Task: estimate the r2SCAN+U result for Li2CuNiF6 (P21/c).
Answer: size of the Cu NMR quadrupolar coupling CQ 122 MHz, highest NQR transition frequency for Cu 62.1 MHz, electric field gradient Vzz at Ni -1.87 ×10²¹ V/m², EFG asymmetry parameter η at the Ni site 0.05, size of the Ni NMR quadrupolar coupling CQ 7.31 MHz and highest NQR transition frequency for Ni 3.66 MHz

Task: estimate the r²SCAN result for Al6Am4O12Se (I-43m).
Answer: formation energy per atom -3.08 eV/atom

Task: estimate the r²SCAN result for Cr3AlC2 (P63/mmc).
Answer: DOS at the Fermi level 0.59 per eV per atom

Q: What does r²SCAN give for Hf3PtN (Cmcm)?
A: The hafnium 5d density of states at the Fermi energy per eV per hafnium atom is 0.53, the platinum 5d density of states at the Fermi energy per eV per platinum atom is 0.23 and the nitrogen 2p density of states at the Fermi energy per eV per nitrogen atom is 0.055.